Simulation summary

r2SCAN+U run on Ni2Mn3O8 (C2/m), neutral nickel vacancy, μ_Ni at the Ni-rich limit finished: formation energy = 5.03 eV
DFT-r2SCAN run on LaRu2AsN (Cmcm), neutral N vacancy, N-rich finished: formation energy = 2.30 eV
r2SCAN+rVV10 run on Ag2BeSiTe4 (I-4), neutral silver vacancy, μ_Ag at the Ag-rich limit finished: formation energy = 0.38 eV
r2SCAN+rVV10 run on MgHgSe2 (Pmn21), neutral Hg vacancy, Hg-rich finished: formation energy = 2.29 eV
r2SCAN+U run on Pb2MnTeO6 (C2/m), neutral oxygen vacancy, μ_O at the O-rich limit finished: formation energy = 2.81 eV
DFT-r2SCAN run on Mg2Al2Ti5O15 (C2/m), neutral oxygen vacancy, μ_O at the O-rich limit finished: formation energy = 3.20 eV
DFT-r2SCAN run on Hf2InN (P63/mmc), neutral indium vacancy, μ_In at the In-rich limit finished: formation energy = 2.49 eV
DFT-r2SCAN run on Cu2HgSnTeS3 (Cm), neutral Te vacancy, Te-rich finished: formation energy = 1.00 eV